Task: estimate the transition-state theory on r2SCAN+rVV10 result for the reaction MoCl5 → MoCl4* + Cl* on bare NiSi(010), in the setting Pnma, whose b is the shortest axis (1.13 nm² cell, gas at 10 Pa) (remark: this method missed its lab check on sticking probabilities; an upper limit; no saddle was found; the slab has a lower form).
Answer: log10(net TOF / s⁻¹) at 150 °C, without competing reactions 4.2, log10(net TOF / s⁻¹) at 250 °C, without competing reactions 4.1, log10(net TOF / s⁻¹) at 350 °C, without competing reactions 4.1 and log10(net TOF / s⁻¹) at 450 °C, without competing reactions 4.1

Q: What does r2SCAN-D4/SMD//B3LYP-D4 give for Si-O scission by HF with HCl (aqueous, SiO₂ modeled as the cluster Si(OH)F₂-OSiH₃) (1 M pre-complexed etchant, +3 explicit H2O, associative route) (remark: this method missed its lab check; the change with temperature is unreliable)?
A: The log10 k (Eyring, per bond, k in s⁻¹, 80 °C, 1 M preassociated etchant) is 5.0.

Task: estimate the rev-vdW-DF2 result for scission of SiCl₂I₂* into SiClI₂* and Cl* on the (100) face of the δ phase of Ni₂Si terminated by Ni (axes b < a < c) (remark: this method missed its lab check; the saddle is mainly another motion than the bond's breaking).
Answer: activation barrier relative to the adsorbed reactant 0.28 eV and apparent activation energy relative to the gas-phase reactant -1.41 eV

Task: estimate the PBEsol result for polar orthorhombic (Pca21) ZrO2 with Sn on 25% of the cation sites (stress-free, one quasi-random Zr24Sn8O64 cell, single domain, axis 1 the long one and 3 along the polarization as counted from fluorite) (remark: not checked against measurements).
Answer: stiffness coefficient C11 160 GPa, stiffness coefficient C22 333 GPa, stiffness coefficient C33 317 GPa, stiffness coefficient C23 95 GPa, stiffness coefficient C13 12 GPa and stiffness coefficient C12 61 GPa

Task: estimate the r2SCAN result for Hᵢ in hafnia in No. 137 (remark: this charge state isn't settled).
Answer: r_min(H–O), charge state q = +1 1.03 Å and r_min(H–Hf), charge state q = -1 2.23 Å

Task: estimate the r2SCAN on HSE06 geometries result for B on Si's site next to a vacancy of Si in zinc-blende SiGe in F-43m (an ordered alloy, charge -1, spin 1, about Cs symmetry, nucleus: B with 4 Ge at 2.08 to 2.19 Å, part of the defect, 5.89 Å from the atom with the most spin).
Answer: boron-11 quadrupole coupling constant (QCC) 0.54 MHz and net unpaired spin inside the atomic Voronoi polyhedron 0.009 electrons

Q: What does RPBE on rescaled PBEsol geometries give for the solute element Mn at the (111)-oriented free surface of copper in No. 225 (fcc-site adsorption of Mn on the 12.4 Å wide terraces of unreconstructed (557), A steps ({100} microfacets), 1 adatom per 7.6 Å of step)?
A: The Mn site moment, m(Mn) is 4.3 Bohr magnetons.

Q: What does PBEsol ΔSCF on r2SCAN+rVV10 geometries give for a surface Ga atom (bonded to 5 O, and to O of the adsorbate; 1.8 Å below the adsorbate-free surface's top heavy atom) beside the adsorbed product of the step O-H* + MoO2Cl2 → O-MoO2Cl* + HCl on hydroxylated β-Ga₂O₃(010) (5.8 terminal OH/nm², 5.8 bridging OH/nm²) (surface concentration Γ = 0.73 nm⁻²) (remark: its lab check passed, but had no case like this; its calibration, in a metal, may not carry over; the product may have lower forms)?
A: The Ga 2p3/2 core-electron binding energy (CEBE) from the adsorbate-free substrate's vacuum level on a scale anchored to one measured line is 1122.25 eV.

Task: estimate the LAK on r2SCAN geometries result for a Ga atom (bonded to 5 O; 3.84 Å from the defect) at an O vacancy (charge +2; the missing O was bonded to 2 In and 1 Zn; nearest metals Zn at 2.0 Å, In at 2.1 Å, In at 2.3 Å, Zn at 2.7 Å and Zn at 3.1 Å) in amorphous InGaZnO4 (remark: such values missed their lab check; a learned potential made the glass; the sign means little, as η is near 1).
Answer: nuclear quadrupole coupling constant C_Q of ⁷¹Ga 18.7 MHz

Task: estimate the r2SCAN result for the (110) BCC Mo/(111) FCC Ir stack (listed bottom to top, common cell with 14:15 surface unit cells, peak strain 1.1%, successive crystals' close-packed directions rotated 11°) (remark: an idealized interface).
Answer: net sheet charge density of the lower Mo (Bader partitioning) 4.9 e/nm² and net sheet charge density of the upper Ir (Bader partitioning) -4.9 e/nm²

Q: What does r2SCAN+rVV10 give for one Ni adatom on free-standing graphene with a V2(H)4 divacancy, i.e. one H bonded to each of the 4 rim atoms (adsorbed state, relaxed) (remark: this method missed its lab check)?
A: The magnitude of z relative to the sheet midplane is 1.19 Å.

Q: What does r2SCAN ΔSCF on r2SCAN+rVV10 geometries give for a C atom (in C6H19N2Si, which has no bond to the surface; bonded to 3 H and N; C-N 1.46 Å) of reacted SiMe2(NMe2)2 (turned into C6H19N2Si (with H from the slab, with no bond to the surface)) on O-terminated TiN(111) (1 ML of O on the sites of the next N layer, with H on one third of the O atoms) (surface concentration Γ = 1.08 nm⁻²) (remark: its lab check passed, but had no case like this; an idealized termination; other products may be lower; the hole is probably overscreened in this small cell; a charge-transfer final state, so the main line may lie higher)?
A: The C 1s core-level binding energy (CLBE, Fermi-level reference, aligned to one measured peak) is 287.20 eV.

Q: What does rev-vdW-DF2 give for a parallel bilayer of SnS2 on HfS2 midway between AbC AbC and AbC BcA stacking (anion positions in capital letters, lowest plane first, strained to remove the lattice mismatch) (remark: not checked against measurements)?
A: The electrostatic potential of the top vacuum region relative to the bottom one is -30.2 mV.

Task: estimate the a collision-limit estimate on ωB97M-V//PBE0-D3(BJ) result for the gas-phase reaction TiI(OMe)3 → Ti(OMe)3 + I (remark: not checked against measurements; unsure, as CCSD(T) disagrees).
Answer: upper-limit estimate of log10(k∞ / s⁻¹) at T = 200 °C -9.0, upper-limit estimate of log10(k∞ / s⁻¹) at T = 300 °C -4.2 and upper-limit estimate of log10(k∞ / s⁻¹) at T = 400 °C -0.8

Q: What does r2SCAN+rVV10 give for one iron atom on free-standing monolayer 1H-MoTe₂ with oxygen in place of one tellurium of the upper face (activated state for permeation through the membrane)?
A: The deformation energy of the sheet is 3.31 eV.

Task: estimate the RPBE//rev-vdW-DF2 result for the loss of one F atom from adsorbed SiF₄ to the Mo(321) surface, leaving SiF₃* and F* (remark: the saddle is mainly another motion than the bond's breaking).
Answer: apparent activation energy relative to the gas-phase reactant 0.40 eV

Task: estimate the harmonic transition-state theory on r2SCAN+rVV10//rev-vdW-DF2 result for loss of the last ligand from Al(N(CH₃)₃)* to form Al* and N(CH₃)₃* on Ir(111) (remark: the same calculation in rev-vdW-DF2 missed its lab check on barriers).
Answer: log10(kf/s⁻¹) at 200 °C -2.4, log10(kf/s⁻¹) at 300 °C 0.3, log10(kf/s⁻¹) at 400 °C 2.3 and 300 °C reverse rate constant per site at unit coverages, log10(k/s⁻¹) 5.1

Q: What does RPBE//r2SCAN+rVV10 give for the reaction AsH2C(CH3)3(g) → AsHC(CH3)3* + H* (dissociative adsorption) at two neighbouring rebonded atoms at a step's foot (bare Si and bare Si) on clean Si(001)-2×1 with rebonded SB steps (4.73 nm² cell) (remark: not checked against measurements; other bonds change too; the steps were kept buckled, though a level form with spins is lower in some methods)?
A: The adsorption energy of the reactant before it reacts (negative values mean binding) is -0.63 eV.

Task: estimate the ωB97X-D3(BJ) result for gaseous NbF5(CO) (name: carbonylpentafluoroniobium).
Answer: zero point energy (ZPE) 0.514 eV, lowest harmonic frequency 74 cm^-1 and maximum harmonic wavenumber ν̃_max 2320 cm^-1

Task: estimate the optB88-vdW//rev-vdW-DF2 result for dissociation of adsorbed Al(CH₃)I into Al(CH₃)* and I* on Al-terminated Al₃Ti(110) (remark: this method puts whole depositions too far uphill).
Answer: reaction energy at infinite separation of the adsorbed species 0.12 eV

Task: estimate the r2SCAN+rVV10 result for B-doped wurtzite AlN with B on 16.7% of cation sites, filling adjacent (0001) planes one after another (σ = 0, Al₄₀B₈N₄₈ cell, lowest unconstrained +P → −P path found for 48 f.u.) (remark: not checked against measurements).
Answer: ferroelectric switching energy barrier 79.2 meV per formula unit

Task: estimate the harmonic transition-state theory on optB88-vdW//rev-vdW-DF2 result for the surface reaction WO₂Cl₂(ads) + AlH₃(ads) → AlH₃Cl(ads) + WO₂Cl(ads) on W(110) (remark: the same calculation in rev-vdW-DF2 missed its lab check on barriers; a pose with a barely broken bond is lower).
Answer: log10 of the forward rate constant in s⁻¹ at 200 °C, per site at unit coverages 0.6, log10 of the forward rate constant in s⁻¹ at 300 °C, per site at unit coverages 2.6 and log10 of the forward rate constant in s⁻¹ at 400 °C, per site at unit coverages 4.1

Task: estimate the RPBE result for a single Rh adatom on a pseudomorphic Cu monolayer on Rh(111) (remark: not checked against measurements; the added element's arrangement is assumed).
Answer: lowest hopping diffusion barrier 0.091 eV and exchange diffusion barrier with a surface atom 0.383 eV

Task: estimate the HSE06 ΔSCF result for an O atom (bonded to 2 Si at 1.61 to 1.64 Å with an angle of 161°; 3.1 Å from the defect's centre; 0.7 Å into the amorphous SiO2 from the interface) at a Si dangling bond (backed by three Si, a centre of the Pb family) (charge 0; spin moment 1 μB; 0.8 Å into the Si from the interface) in a stack of SiO₂/Si(110) system with nitrogen incorporation (remark: atoms' shifts narrowly missed their lab check; one small model of the interface; the mean of any spin-split line).
Answer: oxygen 1s binding energy minus its average over the interior of the amorphous SiO₂ lacking the defect -0.87 eV

Q: What does RPBE//rev-vdW-DF2 give for the reaction Co(EtCp)2* → Co(cyclo[C(CHCH3)CHCHCHCH])(EtCp)* + H* on Al/Co-terminated CoAl(110)?
A: The apparent activation energy relative to the gas-phase reactant is 0.89 eV.

Task: estimate the r2SCAN result for a Zn atom (bonded to 5 O at 1.92 to 2.33 Å) in amorphous In-Ga-Zn oxide (In:Ga:Zn = 1:1:2) (defect-free, quenched sample 4) (remark: such values missed their lab check; a learned potential made the glass; the sign means little, as η is near 1).
Answer: ⁶⁷Zn quadrupole coupling constant (C_Q) 26.1 MHz and quadrupole asymmetry parameter η 0.90

Task: estimate the PBEsol + Boltzmann transport with a constant mean free path result for V3GeC in Cmcm (r2SCAN structure, axes a < c < b) (remark: the same calculation in r2SCAN missed its lab check; so anisotropic that a polycrystal's value can lie far from the mean).
Answer: effective carrier density derived from the magnitude of the averaged Hall coefficient at 295 K 2.07 ×10²² cm⁻³ and μH/λ at 295 K (mean free path λ in nm) 2.06 cm2/V·s

Task: estimate the r2SCAN-D4//ωB97X-D3(BJ) result for the gas-phase dissociative ionization e⁻ + InCl2(OH) → InCl(OH) + Cl⁺ + 2 e⁻ (remark: not checked against measurements).
Answer: Eth (thermochemical, 0 K) 16.66 eV

Q: What does r2SCAN give for an In atom (with a share of the trapped electrons; neighbours O at 2.08, 2.16, 2.27 and 2.30 Å; nearest metal Ga at 2.85 Å; 1.77 Å from the defect) at an O vacancy (charge 0; the missing O was bonded to 1 In, 1 Ga and 2 Zn; nearest metals Ga at 1.7 Å, In at 1.8 Å, Zn at 1.9 Å, Zn at 2.8 Å and Zn at 2.9 Å) in amorphous In-Ga-Zn-O (In:Ga:Zn = 5:1:6) (remark: not checked against measurements; a learned potential made the glass; with the core hole its sign may differ)?
A: The initial-state In 1s core-level shift (CLS) from the mean In binding energy in the defect-free film is -0.13 eV and the initial-state In 1s core-level shift (CLS) from the same atom's binding energy in the pristine structure is 0.22 eV.

Task: estimate the r2SCAN result for interstitial H in a non-crystalline In-Ga-Zn mixed oxide (In:Ga:Zn = 2:2:1 by moles of metal) (168-atom supercell, sample 6, EF at the CBM, referenced to ½H₂) (remark: a learned potential made the glass; not checked against measurements; includes a lasting rearrangement of the glass).
Answer: formation energy of the charge -1 defect at its most stable site as an OH group with two electrons trapped alongside 0.08 eV

Q: What does r2SCAN+rVV10 give for AlEt3 adsorbed on hydroxylated rutile SnO2(110), with 4.7 terminal OH and 4.7 bridging OH per nm² (molecular adsorbate, areal density 0.78 nm⁻²) (remark: the gap nearly closes, so it's sensitive to the cell and method; at best metastable, as a reacted form is lower in r2SCAN+rVV10)?
A: The E_def,surf is 0.44 eV, the adsorbate preparation energy is 0.44 eV, the interaction energy of the deformed adsorbate and surface is -2.38 eV and the nonlocal vdW term of the adsorption energy is -0.51 eV.

Q: What does r2SCAN give for a substitutional nitrogen impurity (N_O) in an amorphous oxide of In and Ga in the atomic ratio 3:1 (mean over sites, EF = E_CBM, vs. ½N₂ and ½O₂) (remark: a learned potential made the glass; not checked against measurements, and a related check on crystals missed; a single hole may be bound too weakly)?
A: The formation energy in charge state 0 is 4.71 eV.